formula, system, theory, remark, result
a P vacancy with added F near the interface of Al2O3 on In-terminated InP(001), "2.0 Å into the InP from interface 1, the upper cation-terminated (001) face of InP against Al2O3", HSE, one site in one model; its depth differs with its charge, "net spin magnetic moment in charge state +1 1 μ_B; minimum bond length at the F atom (F–In bond), charge state +1 2.194 Å; partial charge of the fluorine atom from intrinsic atomic orbitals, charge state +1 -0.55 e; max. Hirshfeld spin per atom (P, q = +1) 0.68 μ_B"
interstitial hydrogen close to the interface between Al2SiO5 and GaN(0001), "z = 2.8 Å into the a-Al2SiO5 from interface 2, GaN N face (000-1) against amorphous Al2SiO5, coordination 1 O (q = +1) and 1 Al (q = -1)", HSE, one site in one model; its depth differs with its charge, "net spin magnetic moment in charge state +1 0.00 μ_B; minimum bond length at the H atom (H–O bond), charge state +1 0.987 Å; partial charge of the hydrogen atom from intrinsic atomic orbitals, charge state +1 0.37 e"
an O vacancy near the interface of amorphous Al2O3 on bixbyite In2O3(001), "3.0 Å into the amorphous Al2O3 from interface 1, at a site bonded to 3 Al", HSE, one site in one model, net spin magnetic moment in charge state +2 0.00 μ_B; shortest Al-Al distance across the vacancy in charge state +2 3.04 Å
interstitial H near the interface of SiO2 on Si(001) (model 2), "7.0 Å into the Si from interface 2, bonded to 2 Si at charge +1, bonded to 1 Si at charge -1", HSE, one site in one model; its depth differs with its charge, "net spin magnetic moment in charge state -1 0.00 μ_B; minimum bond length at the H atom (H–Si bond), charge state -1 1.700 Å; partial charge of the hydrogen atom from intrinsic atomic orbitals, charge state -1 -0.24 e"